DFT results

Calculations on the a-HfO2/crystalline Cr3Mo interface, with 2 O/nm² at the interface with r2SCAN with HSE06 band edges (remark: a learned potential made the glass; doubtful) yield a barrier height ΦBp of 3.846 eV.
With r2SCAN+rVV10, we obtain for Ge2ON2(110) (Cmc2_1) on top of InN(10-10) (P6_3mc) an ideal work of separation of 1.71 J/m², a shortest nearest-neighbour distance across the interface of 1.85 Å and an interface dipole of 0.42 eV.
Calculations on the N-ended Ta2N(11−21)/CoAl(110) interface with r2SCAN+rVV10 yield an ideal work of separation of 3.16 J/m², a work of adhesion (capped at twice the metal surface energy) of 3.16 J/m², a wetting angle θ of 80 deg and a film–substrate separation of 1.37 Å.
With r2SCAN+rVV10, we obtain for the rutile-type SiO2(110)/Os(0001) interface (remark: this method failed a lab check: a work of adhesion's change between two substrates) an ideal work of separation of 1.42 J/m², a work of adhesion (capped at twice the metal surface energy) of 1.42 J/m² and a wetting angle θ of 128 deg.
With r2SCAN with HSE06 band edges, we obtain for a Mo3Ge contact on Ge(100) a barrier height ΦBn of 0.67 eV and a barrier height ΦBp of -0.01 eV.
Calculations on F-43m AlP(110) on Pmc21 InGaN2(100) [wurtzite (11-20)] with r2SCAN+rVV10 yield an ideal work of separation of 1.66 J/m², a shortest nearest-neighbour distance across the interface of 1.81 Å and an interface dipole of 1.37 eV.
Calculations on the AgInS2(101) (I-42d)/MoSe2(0001) (P6_3/mmc) heterojunction with r2SCAN+rVV10 with HSE06 band edges yield a valence band offset ΔEv (positive if lower in MoSe2) of -0.66 eV and a conduction band offset ΔEc (positive if lower in MoSe2) of -0.61 eV.
Calculations on the CdZnTe2(100) (P-4m2) [zincblende (110)]/BP(110) (F-43m) heterojunction with r2SCAN+rVV10 with HSE06 band edges yield a valence band offset ΔEv (positive if lower in BP) of -0.13 eV and a conduction band offset ΔEc (positive if lower in BP) of -0.55 eV.
With r2SCAN+rVV10 with HSE06 band edges, we obtain for the TmN(100) (Fm-3m)/Cu2HgSiTe4(110) (I-42m) heterojunction (remark: 4f levels left out) a valence band offset ΔEv (positive if lower in Cu2HgSiTe4) of -0.76 eV and a conduction band offset ΔEc (positive if lower in Cu2HgSiTe4) of -0.52 eV.
Calculations on the ZnWO4(010) (P2/c)/SiO2(001) (I-42d) heterojunction with r2SCAN+rVV10 with HSE06 band edges yield a valence band offset ΔEv (positive if lower in SiO2) of -0.06 eV and a conduction band offset ΔEc (positive if lower in SiO2) of -3.54 eV.
Calculations on BaAg5(10-10) (P6/mmm) on top of TaAs2(10-1) (C2/m) with r2SCAN+rVV10 yield an ideal work of separation of 1.63 J/m², a shortest nearest-neighbour distance across the interface of 2.50 Å and a ΔΦ (BaAg5 relative to TaAs2) of -2.28 eV.
With r2SCAN+rVV10, we obtain for P6/mmm TaB2(10-12) on Fm-3m BaTe(100) (remark: this method failed a lab check: work of separation) an ideal work of separation of 1.34 J/m².